Within transition-state theory on r2SCAN+rVV10, MoO2Cl2 adsorbed on a full inhibitor layer of trimethoxy(propyl)silane (bound by Si(nPr)(OMe)3 + H* → SiC5H13O2* + CH4O; 0.7 per nm²) on model SiOCH: methylated a-SiO2, 2.8 Si-CH3 nm⁻², 1.4 OH nm⁻² (lateral cell area 1.45 nm², under 10 Pa of gas) (remark: not checked against measurements; one patch of a glass that a learned potential made; the slab may have a lower form; with estimated vibrations) is found to have a log10 of the fractional coverage of physisorbed or chemisorbed intact molecules in equilibrium with the gas at 400 °C, not counting reactions of -9.9.